Computed values

Formula & Case & Functional & Remark & Log10 of the reaction probability per collision from the gas (300 °C, if the layer doesn't block it) \\
\hline
the reaction HCOOH* → HCO* + OH* on Rh(211) precovered with 1.7 (Cp) per nm² & 1.78 nm² cell & harmonic transition-state theory on r2SCAN+rVV10//rev-vdW-DF2 & the same calculation in rev-vdW-DF2 missed its lab check on clean surfaces' barriers; the search may have missed a lower arrangement of the layer; any barrier to entering the layer is left out; the slab's lower magnetic state isn't used & 0.0 \\
the reaction CH3OH* → CH2OH* + H* on Ru(0001) precovered with 2.0 CH2CHCHCH2 per nm² & 1.02 nm² cell & harmonic transition-state theory on rev-vdW-DF2 & this method missed its lab check on clean surfaces' barriers; any barrier to entering the layer is left out & -4.5 \\
reaction Mo(PhEt)2* → Mo(PhEt)* + PhEt* on Mo(110) precovered with 9.1 O per nm² & 1.75 nm² cell, PhEt: ethylbenzene & harmonic transition-state theory on rev-vdW-DF2 & this method missed its lab check on clean surfaces' barriers; the path may rise further; any barrier to entering the layer is left out; only an estimate, as no saddle converged; may be too fast, as any rise to the separated fragments isn't counted & 0.0 \\